Simulation summary

compound; symmetry; case; method; remark; result
amorphous In-Ga-Zn oxide (In:Ga:Zn = 2:1:3); -; "O atom (bonded to 1 In, 1 Ga and 1 Zn; 3.18 Å from the defect) at interstitial H (charge +1; as a hydroxyl; nearest metals Zn at 2.4 Å, In at 2.7 Å, In at 2.7 Å, Zn at 2.9 Å and Zn at 3.0 Å)"; HSE06 on r²SCAN geometries; "such values missed their lab check; a learned potential made the glass"; ¹⁷O quadrupole coupling constant (C_Q) 4.65 MHz
clean (0001) surface of β-Si₃N₄; -; Zr atom (bonded to 4 N, and to 3 N of the surface) of intact adsorbed Zr(NMe2)4, adsorbed at an areal density of 0.67/nm²; r²SCAN+rVV10; "the surface is metastable, as it has a lower form; partly dissociated, with a bond stretched by over 18%"; "distance from Zr to its nearest bonded N neighbour 2.13 Å; longest Zr–N bond length 2.50 Å; minimum adsorbate–substrate bond length d(Zr–N) 2.36 Å; d_max(Zr–N_surf) 2.42 Å; height along the surface normal, measured from the adsorbate-free slab's topmost heavy atom 1.1 Å"
2×1-reconstructed (100) face of silicon with one hydrogen atom chemisorbed on every dimer atom; -; "band of the antisymmetric stretch of H bonded to two B (the lower in wavenumber of 2 such; one mode per cell) at the reacting site after the step Si-H* + B2H6 → Si-B2H5* + H2, 1.2 nm² supercell"; r²SCAN+rVV10; "not checked against measurements; the product may have lower forms"; IR intensity per cell from the dynamic dipole normal to the surface 43 km/mol
Zn2SnO4 (P4122) with Al on 6.25% of the Zn sites (1.5×10²¹ cm⁻³); -; periodic array of neutral dopants, site beside 6 O, at the undoped r2SCAN lattice, site symmetry 2, no spin-orbit coupling; r2SCAN meta-GGA; not checked against measurements; E_F − E_C (undoped host with the same number of electrons in jellium) 1.388 eV
amorphous In-Ga-Zn oxide (In:Ga:Zn = 4:2:3); -; "O atom (bonded to 1 In, 1 Ga and 2 Zn; 3.41 Å from the defect) at interstitial H (charge +1; as a hydroxyl; nearest metals In at 2.6 Å, In at 2.7 Å, In at 2.8 Å, In at 2.9 Å and Ga at 3.1 Å)"; r2SCAN meta-GGA; "not checked against measurements; a learned potential made the glass; without the cell's charged background, about 0.2 eV higher per unit of positive charge; with the core hole its sign may differ"; "initial-state O 1s core-level shift (CLS) from the mean O binding energy in the defect-free film 0.15 eV; initial-state chemical shift of the O 1s XPS binding energy from the same atom's defect-free value 0.09 eV"
O vacancy with added Cl near the interface of amorphous HfO₂ on monolayer WSe₂; -; d_int = 2.0 Å (in a-HfO₂, from interface #1); HSE06+D3(BJ); "one site in one model; not checked against measurements"; E_bind of Cl (isolated-atom reference, positive = stable against loss of the atom), same charge +1 with and without the atom 5.80 eV
surface reaction CN(a) → C(a) + N(a) on the Pt(111) facet; -; -; RPBE//rev-vdW-DF2; not checked against measurements; reaction energy at infinite separation of the adsorbed species 0.08 eV
aqueous oxidation of the Si-Si bond of SiH3-SiH3 (a cluster model of silicon) by H2O2 with HCl; -; 3 extra waters included explicitly, relative to the preassociated etchant at 1 M, multistep oxidation path; DLPNO-CCSD(T)/CBS//B3LYP-D4 plus ωB97M-V/SMD solvation; this method missed its lab check; "reactant-complex free energy at 25 °C, referenced to the free reactants 35.0 kJ/mol; G_rel of the intermediate (adduct, 25 °C, separated reactants as reference) 141.8 kJ/mol; Gibbs energy ΔG of the post-reactive complex relative to the reactants at infinite separation (25 °C) -486.5 kJ/mol"
m-HfO₂ (1̄11) slab in vacuum (P21/c, 6 cation layers); -; 2 H₂O adsorbed per face, 2 La for Hf and 1 O vacancy per 44 Å² cell, dopants in the outermost cation layer; r²SCAN on r²SCAN+rVV10 geometries; "the same calculation in r2SCAN+rVV10 missed its lab check; includes a lasting rearrangement of the host"; E_seg(La) relative to mid-slab sites (negative if the segregated site is preferred) -1.231 eV per La
Si₃N₄/GaN stack with interfaces on the polar GaN faces; -; "N atom (bonded to 3 Ga at 1.84 to 1.86 Å; 2.6 Å from the defect's centre; 0.9 Å into the GaN from the interface at the N face (000-1) of GaN) at interstitial H (charge -1; 1.0 Å into the amorphous Si3N4 from the interface at the N face (000-1) of GaN) in a stack"; HSE06 ΔSCF; "atoms' shifts narrowly missed their lab check; one small model of the interface"; shift in the nitrogen 1s core-electron binding energy from its mean inside the pristine GaN -1.55 eV
H diffusion along the Σ3 (110) twist grain boundary in bcc Mo; -; -; r2SCAN meta-GGA; this method missed its lab check; "substitutional hydrogen energy relative to the most stable hydrogen state there 2.25 eV; energy penalty for interstitial occupancy by H relative to its most stable state there 0.00 eV"
SiH₂I on the Si-terminated (112) surface of tetragonal WSi₂ bearing 4.8 CH₃ species per nm²; -; 1.24 nm² surface supercell; r²SCAN+rVV10//rev-vdW-DF2; "the same calculation in rev-vdW-DF2 missed its lab check on clean surfaces; the surface itself rearranges"; ΔE_f (vs. SiH₄(g), HI(g), H₂(g)) -1.24 eV
isolated V atom on Ru(0001) precovered with 1 ML of fcc-site H; -; -; r²SCAN+rVV10; this method missed its lab check on barriers; adatom migration barrier for hopping in the most favorable direction 0.674 eV
a bilayer of ZrSSe (Se-Zr-S from the bottom) on GaSe midway between AbbA BaC and AbbA CbA stacking; -; sites lettered from the bottom, anions in capitals, strained to a common lattice; r²SCAN+rVV10; not checked against measurements; "relative stacking energy (AbbA BaC set to zero) 7.67 meV per unit cell; d_int (distance between the layers' facing atomic planes) 3.325 Å; out-of-plane potential difference (top minus bottom, in vacuum) -8.2 mV"
HfN; Fm3̄m; freestanding 0.6-nm-diameter nanowire oriented along the [110] direction, 8 atoms per unit cell, composition Hf₄N₄; r2SCAN meta-GGA; -; "N_broken/N_bulk for bonds no longer than 2.7 Å in the ideal cut 33 %; undercoordinated atom fraction (as cut, before relaxation) 100 %"
Al(acac)(CH3) adsorbed on Al/Cu-terminated η2-CuAl(001) (axes b < c < a); -; acac: acetylacetonate; RPBE//rev-vdW-DF2; the same calculation in rev-vdW-DF2 missed its lab check; formation energy w.r.t. Al(s) + CH₄(g) + H₂O(g) + H₂(g) 4.51 eV
a-In-Ga-O (cation ratio In:Ga = 1:5); -; "O atom (of a hydroxyl; neighbours Ga at 1.85 Å (which has 4 O), In at 2.12 Å (6 O); H at 1.019 Å; 1.02 Å from the defect) at interstitial H (charge +1; as a hydroxyl; nearest metals Ga at 2.4 Å, Ga at 2.5 Å, In at 2.5 Å, Ga at 2.7 Å and Ga at 3.3 Å)"; LAK with a full core hole on r²SCAN geometries; "such values missed their lab check; a learned potential made the glass"; "O K-edge NEXAFS onset shift referenced to the same atom without the defect 1.45 eV; O K-edge absorption centroid shift relative to the same atom without the defect 1.31 eV"
fluorite PtAl2(110) roughened by 0.5 monolayer of its own atoms on random lattice sites; -; sample-averaged (N = 2), 148 Å² surface area per cell; PBEsol + Boltzmann transport; the same calculation in r2SCAN missed its lab check on pure metals; "1 - p (0 for a specular surface) 0.732; excess resistivity × film thickness per surface, thick-film limit, mean over current directions 10.61 μΩ cm nm; (ρ − ρ_bulk)·d per surface of a thick film, current parallel to [11̄0] 9.42 μΩ cm nm; (ρ − ρ_bulk)·d per surface of a thick film, current parallel to [001] 11.81 μΩ cm nm"
OH/H₂O-terminated GaN(0001) in a 3:1 ratio over all outermost Ga atoms; -; reaction O-H* + Ti(NMe2)4 → O-Ti(NMe2)3* + HNMe2 (first ligand exchange), surface cell area 1.05 nm²; ωB97M-V//r²SCAN+rVV10; "r2SCAN+rVV10 missed its lab check on barriers; a higher saddle may lie on the way; includes a rearrangement after desorption; other bonds change too; the polar slab has an unscreened field; the saddle covers only a later part of the step; the saddle may be that of another motion"; overall energy barrier including desorption (largest rise from any state to a later one) 0.06 eV
Al₃Ru₂; I4/mmm; vacancy-assisted Mg migration, occupying the Al lattice site, associated with a missing Al atom; PBEsol on r²SCAN geometries; not checked against measurements; E_b(solute–vacancy), with E_b > 0 for attraction 0.13 eV
hydrogenated amorphous silicon carbonitride (SiCN:H) with 21% H (modelled as Si46N32C26H28); -; reaction Si-H + HBr → Si-Br + H2 of one molecule with one Si-H bond, at one 1.49 Å bond picked for a low transition state, with the attacked Si bonded to H at 1.49, N at 1.81, C at 1.94 and C at 2.13 Å, and the leaving H to 1 Si; rev-vdW-DF2 on r²SCAN+rVV10 geometries; "barely checked against measurements; the glass is a bond-switching model; this glass's gap and easiest reactions may be those of defects; probably about 0.2 eV too low, to judge by coupled cluster on molecules; the highest of 2 saddles"; "reaction barrier measured from the free molecule and the empty glass -0.10 eV; energy barrier relative to the most stable pre-reaction complex at the bond 0.44 eV"
an extra C atom in amorphous Ta36Si14N50; -; in one cell, at the most stable site, with nearby atoms Si 1.91, Ta 2.08, Ta 2.15, Ta 2.28 Å away, without zero-point energy; r2SCAN meta-GGA; "not checked against measurements; a cell of the glass isn't fully settled; a most stable site has a host atom moved to another place, and a lower one may have been missed; a learned potential made the glass"; E_sol per atom at the most stable site, diamond reference 0.00 eV
the reaction CCHC* → CHC* + C* on Rh(111) precovered with 4.0 C per nm²; -; 1.01 nm² cell; optB88-vdW//rev-vdW-DF2; "the same calculation in rev-vdW-DF2 missed its lab check on clean surfaces' barriers; the layer rearranges into a higher form than its reference, and a lower one may exist"; "activation energy (E_a) relative to the adsorbed reactant state 1.44 eV; transition-state energy relative to the separately adsorbed products 0.84 eV; ΔE_TS relative to the clean surface (gas-phase reference for both) 0.84 eV"
non-crystalline In–Ga–Zn oxide with [In]:[Ga]:[Zn] = 3:1:1; -; O atom (bonded to 2 In and 1 Ga at 1.92 to 2.17 Å), pristine structure from quench run 5; HSE06 on r²SCAN geometries; "such values missed their lab check; a learned potential made the glass"; ¹⁷O quadrupole coupling constant (C_Q) 6.25 MHz